crystal  case  functional  remark  intrinsic coercive field from the path's steepest slope (forward) [MV/cm]  intrinsic coercive field from the path's steepest slope (backward) [MV/cm]
Hf₀.₅Zr₀.₅O₂:Se in the polar Pca21 orthorhombic phase, 6.25% anion-site substitution  zero stress, single Hf₁₆Zr₁₆O₆₀Se₄ SQS cell, homogeneous polarization switching with polar and spacer layers interchanged  r2SCAN  the same calculation in r2SCAN+rVV10 missed its lab check; real films switch at far lower fields  15.4  9.5
polar orthorhombic (Pca21) HfO₂ with Y on 6.25% of the cation sites and compensating vacancies on 1.56% of the O sites  film orientation (001), biaxial strain -3%, one Hf₃₀Y₂O₆₃ SQS, switching path: uniform, via tetragonal  r²SCAN+rVV10  this method missed its lab check; real films switch at far lower fields  15.3  12.8
polar Pca2₁ phase of ZrO₂ with 3.12 cat.% Sc and Cl on 1.56% of anion sites  cell relaxed to zero stress, single Zr₃₁ScO₆₃Cl SQS, all units switched together via the tetragonal structure  r2SCAN  the same calculation in r2SCAN+rVV10 missed its lab check; real films switch at far lower fields  9.1  10.3
polar orthorhombic HfO₂ whose cation sites are 12.5% Y and 6.25% Ti, with 3.12% of the O sites vacant to compensate  zero stress, single Hf₂₆Y₄Ti₂O₆₂ SQS cell, homogeneous polarization switching with polar and spacer layers interchanged  LDA  the same calculation in r2SCAN+rVV10 missed its lab check; the polar phase is strongly distorted; real films switch at far lower fields  12.2  5.3
polar orthorhombic (Pca21) ZrO2 with Ca on 3.12% of the cation sites and Nb on 6.25% of the cation sites  stress-free, one quasi-random Zr29Nb2CaO64 cell, uniform polarization reversal through the tetragonal structure  r2SCAN  the same calculation in r2SCAN+rVV10 missed its lab check; real films switch at far lower fields  9.3  8.8
wurtzite Al₀.₆₇Sc₀.₃₃N with 16.7% Y on the cation sublattice  (0001)-oriented film at -3% epitaxial strain, biaxial, one Al₂₄Sc₁₆Y₈N₄₈ special quasirandom structure, uniform switching through the hexagonal layered (h-BN-type) phase  PBEsol  the same calculation in r2SCAN+rVV10 missed its lab check; real films switch at far lower fields  42.4  42.3
wurtzite AlN with Ti on 2.08% of the cation sites and C on 2.08% of the anion sites  stress-free, one quasi-random Al47TiCN47 cell, uniform polarization reversal through the layered hexagonal structure  r²SCAN+rVV10  this method missed its lab check; real films switch at far lower fields  29.9  28.8
Li and P co-doped wurtzite AlN (16.7% and 16.7% of cation sites, respectively)  stress-free, single Al₃₂Li₈P₈N₄₈ special quasirandom structure, collective polarization reversal through the hexagonal-BN-like intermediate  r²SCAN+rVV10  this method missed its lab check; real films switch at far lower fields  23.2  27.3
Y- and V-codoped o-ZrO₂ (Pca2₁), Y at 6.25% and V at 6.25% of the cation sublattice  zero stress, single Zr₂₈Y₂V₂O₆₄ SQS cell, homogeneous polarization switching with polar and spacer layers interchanged  r2SCAN  the same calculation in r2SCAN+rVV10 missed its lab check; real films switch at far lower fields  6.1  4.7
polar orthorhombic (Pca21) HfO₂ with Gd on 6.25% of the cation sites and compensating vacancies on 1.56% of the O sites  (111) film, -3% biaxial strain, Hf₃₀Gd₂O₆₃ SQS cell, homogeneous polarization switching with polar and spacer layers interchanged  LDA  the same calculation in r2SCAN+rVV10 missed its lab check; real films switch at far lower fields  11.6  8.0
polar orthorhombic (Pca21) Hf₀.₅Zr₀.₅O₂ with Ga on 12.5% of the cation sites and compensating vacancies on 3.12% of the O sites  biaxially strained (-2%) (001) film, single Hf₁₄Zr₁₄Ga₄O₆₂ SQS, coherent polarization reversal, O-crossing path through Pbcm (cation planes traversed)  PBEsol  the same calculation in r2SCAN+rVV10 missed its lab check; includes an atom's hop to another site; real films switch at far lower fields  13.4  11.7
La- and Ta-codoped o-HfO₂ (Pca2₁), La at 6.25% and Ta at 6.25% of the cation sublattice  film orientation (001), biaxial strain 0%, one Hf₂₈La₂Ta₂O₆₄ SQS, switching path: uniform, via tetragonal  r2SCAN  the same calculation in r2SCAN+rVV10 missed its lab check; the tetragonal structure is distorted; real films switch at far lower fields  12.7  14.6
polar orthorhombic (Pca21) HfO₂ with Lu on 6.25% of the cation sites and compensating vacancies on 1.56% of the O sites  (111) film, +2% biaxial strain, Hf₃₀Lu₂O₆₃ SQS cell, homogeneous polarization switching with polar and spacer layers interchanged  r2SCAN  the same calculation in r2SCAN+rVV10 missed its lab check; another path to the same state is lower; real films switch at far lower fields  12.0  11.4
polar orthorhombic (Pca21) HfO₂ with Sc on 12.5% of the cation sites and compensating vacancies on 3.12% of the O sites  film orientation (111), biaxial strain +2%, one Hf₂₈Sc₄O₆₂ SQS, switching path: uniform, via tetragonal  r2SCAN  the same calculation in r2SCAN+rVV10 missed its lab check; the tetragonal structure is distorted; real films switch at far lower fields  13.7  21.8
wurtzite AlN with Ga on 4.17% of the cation sites and Lu on 4.17% of the cation sites  stress-free, one quasi-random Al44Ga2Lu2N48 cell, uniform polarization reversal through the layered hexagonal structure  r²SCAN+rVV10  this method missed its lab check; real films switch at far lower fields  31.0  30.9
polar orthorhombic (Pca21) ZrO₂ with Ga on 6.25% of the cation sites and compensating vacancies on 1.56% of the O sites  biaxially strained (-1%) (111) film, single Zr₃₀Ga₂O₆₃ SQS, coherent polarization reversal, O-crossing path through Pbcm (cation planes traversed)  LDA  the same calculation in r2SCAN+rVV10 missed its lab check; the polar phase is strongly distorted; real films switch at far lower fields  14.9  13.5
wurtzite AlN with Zn on 16.7% of the cation sites and Ti on 16.7% of the cation sites  (0001) film at 0% biaxial strain, one quasi-random Al32Zn8Ti8N48 cell, uniform polarization reversal through the layered hexagonal structure  PBEsol  the same calculation in r2SCAN+rVV10 missed its lab check; real films switch at far lower fields  25.8  25.1
polar Pca2₁ phase of ZrO₂ with 3.12 cat.% Y and Cl on 1.56% of anion sites  cell relaxed to zero stress, single Zr₃₁YO₆₃Cl SQS, all units switched together via the tetragonal structure  PBEsol  the same calculation in r2SCAN+rVV10 missed its lab check; real films switch at far lower fields  11.6  11.0
Zn and Hf co-doped wurtzite GaN (8.33% and 8.33% of cation sites, respectively)  (0001)-oriented film at +2% epitaxial strain, biaxial, one Ga₄₀Zn₄Hf₄N₄₈ special quasirandom structure, uniform switching through the hexagonal layered (h-BN-type) phase  PBEsol  the same calculation in r2SCAN+rVV10 missed its lab check; real films switch at far lower fields  28.4  28.4
w-ZnO with 8.33% Ga and 4.17% compensating vacancies on the cation sublattice  stress-free, single Zn₄₂Ga₄O₄₈ special quasirandom structure, collective polarization reversal through the hexagonal-BN-like intermediate  LDA  the same calculation in r2SCAN+rVV10 missed its lab check; real films switch at far lower fields  17.1  15.7
HfO₂:Se in the polar Pca21 orthorhombic phase, 3.12% anion-site substitution  polarization flipped uniformly in a stress-free Hf₃₂O₆₂Se₂ cell, Pbcm route with oxygen moving to the other side of the cation planes  PBEsol  the same calculation in r2SCAN+rVV10 missed its lab check; real films switch at far lower fields  13.3  13.3
polar orthorhombic (Pca21) ZrO2 with Al on 6.25% of the cation sites and compensating vacancies on 1.56% of the O sites, with the dopants filling adjacent cation planes in turn, normal to the polar phase's b axis  stress-free, Zr30Al2O63 cell, uniform polarization reversal with oxygen crossing the cation planes, through Pbcm  PBEsol  the same calculation in r2SCAN+rVV10 missed its lab check; real films switch at far lower fields  14.0  15.9
wurtzite GaN with Zn on 16.7% of the cation sites and Si on 16.7% of the cation sites  (0001) film at 0% biaxial strain, one quasi-random Ga32Zn8Si8N48 cell, uniform polarization reversal through the layered hexagonal structure  r2SCAN  the same calculation in r2SCAN+rVV10 missed its lab check; real films switch at far lower fields  46.0  46.7
polar orthorhombic (Pca21) HfO2 with uncompensated vacancies on 3.12% of the O sites  (001) film at +2% biaxial strain, Hf32O62 cell, uniform polarization reversal with the polar and spacer layers swapping roles  LDA  the same calculation in r2SCAN+rVV10 missed its lab check; real films switch at far lower fields  32.7  36.3